DFT results

crystal; space group; case; theory; remark; result
Cd2ZnTe2Se; Cmc21; Cd-site In (In_Cd), in the growth regime where the defect forms most readily; r2SCAN+rVV10 with HSE06 band edges; further charges may be stable; "charge-state +1 formation energy (EF at the VB maximum) -0.80 eV; charge-state -1 formation energy (EF at the VB maximum) 2.69 eV"
Sc3GaO6(10-11) surface; R-3; half a plane of Sc termination above O and O and, on the other side, half a plane of Sc termination above O and ScO2; r2SCAN; -; "mean surface energy γ 1.63 J/m²; occupied surface-state energy relative to the VBM 0.67 eV; unoccupied surface-state position below the conduction band edge 0.88 eV; mean tensile surface stress averaged over in-plane directions 1.4 N/m"
fluorite CaF2; -; Y–Y defect pair (Y_Ca–Y_Ca); HSE06; -; "association energy for Fermi level at the host's own trapped hole's level (positive means attraction) -0.50 eV; association energy for EF = Ev + Eg/2 (positive means attraction) -0.50 eV"
Sn2OF2(100) surface; C2/m; Sn termination above 2 F; r2SCAN+rVV10; -; average surface stress (fxx + fyy)/2 (positive in tension) 0.0 N/m
Cu2SiO3(051) surface; Imm2; CuO termination above half a plane of O and Si, from the bulk band edges; r2SCAN; -; VBM depth below vacuum 5.86 eV
Pr6RuBr10; P-1; -; r2SCAN+rVV10; -; "dNN(Pr–Ru) 2.73 Å; dNN(Pr–Br) 2.91 Å"
CdGeAsP; Cc; Cd-site In (In_Cd), in the growth regime where the defect forms most readily; r2SCAN with HSE06 band edges; further charges may be stable; defect formation energy at mid-gap 0.22 eV
ZnO; P63mc; vacancy on the O sublattice (V_O), 2b site at fractional coordinates 1/3, 2/3, 0.29, optimal growth conditions for forming this defect; r2SCAN with HSE06 band edges; further charges may be stable; defect formation energy at mid-gap 0.27 eV
SrRuO3(110) surface; Cm; Sr termination above O and 2 O, from the bulk band edges; r2SCAN; -; electron affinity 3.63 eV
YAgSn(10-10) surface; P63mc; half a plane of Y termination above AgSn; r2SCAN; -; change in distance of the outermost Y atoms from the slab midplane on relaxation -0.48 Å
YMn4Al8(110) surface; I4/mmm; 2 Mn termination above 2 Al; r2SCAN; -; work function Φ 4.30 eV
Cd2ZnS3; Imm2; S-on-Cd antisite defect (S_Cd); r2SCAN with HSE06 band edges; -; "ZPL energy for electron capture by the +1 charge state 1.79 eV; dFC (electron capture, initial charge state +1) 0.44 eV; mean phonon energy of the q → q − 1 electron-capture transition with q = +1 22 meV; Huang–Rhys factor (lower bound) for electron capture in the +1 charge state 19.7; classical electron capture barrier for charge state +1 1.02 eV; luminescence band maximum for radiative capture of an electron by the defect with charge +1 1.34 eV"
BaMg2Ag4(101) surface; I4/mmm; Ba termination above Mg and, on the other side, Mg termination above 2 Ag; r2SCAN; -; "mean surface energy γ 0.76 J/m²; mean tensile surface stress averaged over in-plane directions 0.6 N/m"
ThNI; P4/nmm; N-on-I antisite defect (N_I); r2SCAN+rVV10 with HSE06 band edges; -; "number of unpaired electrons per defect of charge +4 0.00; number of unpaired electrons per defect of charge +2 0.00; number of unpaired electrons per defect of charge +1 1; number of unpaired electrons per defect of charge 0 0.00; number of unpaired electrons per defect of charge -2 0.00"
wurtzite InSb; -; Sb-site N (N_Sb), in the growth regime where the defect forms most readily; r2SCAN+rVV10 with HSE06 band edges; -; defect formation energy at mid-gap 2.32 eV
zinc-blende ZnS; -; vacancy–Cl defect pair (V_Zn–Cl_S); r2SCAN; -; lowest calculated energy vs. the NN pair (charge -1, separation 4.47 Å) 0.66 eV
Hf3GeO8; P-43m; (111) surface, ending in 3 O over O, from the bulk band edges; HSE06; -; electron affinity 2.83 eV
TaRuAs(111) surface; F-43m; Ta termination above Ru, from the bulk band edges; r2SCAN; -; VBM depth below vacuum 4.13 eV
Bi6Cr2O15(100) surface; Ccc2; half a plane of O termination above O; r2SCAN; -; "occupied surface-state energy relative to the VBM 0.67 eV; unoccupied surface-state position below the conduction band edge 0.18 eV; average surface stress (fxx + fyy)/2 (positive in tension) -0.1 N/m"
CuInZrSe3; Cmcm; Cu on Zr's site; HSE06; further charges may be stable; "(0/−) level relative to the valence band maximum 0.00 eV; (0/−) level's depth below the conduction band minimum 0.79 eV; (−/2−) level relative to the valence band maximum 0.00 eV; (−/2−) level's depth below the conduction band minimum 0.79 eV; (2−/3−) level relative to the valence band maximum 0.00 eV; (2−/3−) level's depth below the conduction band minimum 0.79 eV"
BiIrS; P213; (100) surface, ending in BiS over Ir; r2SCAN; -; "change in distance of the outermost S atoms from the slab midplane on relaxation -0.16 Å; change in distance of the outermost Bi atoms from the slab midplane on relaxation 0.09 Å"
Ag6Mo10O33; P-1; F on O's site, site 2i at 0.11 0.67 0.02; r2SCAN with HSE06 band edges; further charges may be stable; "number of unpaired electrons per defect of charge +1 0.00; number of unpaired electrons per defect of charge 0 1"
BaPb3-type YAl3(10-11) surface; -; half a plane of YAl termination above Y; r2SCAN; -; average surface stress (fxx + fyy)/2 (positive in tension) 1.4 N/m
AgTa4S8; Pm; -; r2SCAN+rVV10; -; "monolayer strain on release from the crystal 0.0 %; repeat distance per layer in the bulk 13.16 Å; closest interlayer contact distance 3.47 Å"
α-quartz SiO2; P3221; Cu–Hf defect pair (Cu_i–Hf_Si); HSE06; the host may rearrange around Hf_Si–Cu_i(-1); "(+/−) level relative to the valence band maximum 5.51 eV; (+/−) level's depth below the conduction band minimum 2.27 eV"
CePt2B; P6222; (0001) surface, ending in B over CePt2 and, on the other side, ending in CePt2 over B; r2SCAN; -; "mean surface energy γ 1.54 J/m²; mean tensile surface stress averaged over in-plane directions 0.7 N/m"
Ba2Ca(BO3)2; C2/m; B vacancy, in the growth that favours it most; r2SCAN with HSE06 band edges; further charges may be stable; "charge-state +2 formation energy (EF at the VB maximum) 0.25 eV; charge-state +1 formation energy (EF at the VB maximum) 0.82 eV; charge-state 0 formation energy (EF at the VB maximum) 2.98 eV; charge-state -1 formation energy (EF at the VB maximum) 5.12 eV; charge-state -2 formation energy (EF at the VB maximum) 8.02 eV; charge-state -3 formation energy (EF at the VB maximum) 10.90 eV"
nowackiite (Cu6Zn3As4S12); -; (11-20)-oriented surface, CuS termination above CuS and S, from the bulk band edges; r2SCAN; -; electron affinity 4.25 eV
GaRuF6(01-12) surface; R-3; F termination above 2 F; r2SCAN; -; on-site magnetic moment μ of the outermost Ru atoms 0.58 Bohr magnetons
α-V2O5; Pmmn; vacancy on the O sublattice (v_O), atomic position 4e: 0.25, 0.1, 0.49; r2SCAN+rVV10 with HSE06 band edges; further charges may be stable; "(2+/+) level relative to the valence band maximum 2.41 eV; (2+/+) level's depth below the conduction band minimum 0.85 eV"
Eu2PdH4(010) surface; Pnma; H termination above Eu2PdH2, from the bulk band edges; r2SCAN; -; VBM depth below vacuum 2.70 eV
Na2Ta4O11; R-3c; O-site F (F_O), 36f site at (0.03, 0.28, 0.53), most favorable growth conditions for the defect; r2SCAN with HSE06 band edges; further charges may be stable; "charge-state +1 formation energy (EF at the VB maximum) -3.80 eV; charge-state 0 formation energy (EF at the VB maximum) 0.82 eV"